Computed values

Task: estimate the binary-encounter-Bethe (BEB) theory on Hartree-Fock orbitals with an ωB97M-V threshold result for gaseous AsH (name: arsenic monohydride) (remark: not checked against measurements).
Answer: total ionization cross section at an incident electron energy of 70 eV 4.68 Å², total ionization cross section at an incident electron energy of 100 eV 4.22 Å², total ionization cross section at an incident electron energy of 200 eV 3.01 Å², total ionization cross section at an incident electron energy of 500 eV 1.63 Å² and total ionization cross section at an incident electron energy of 1000 eV 0.955 Å²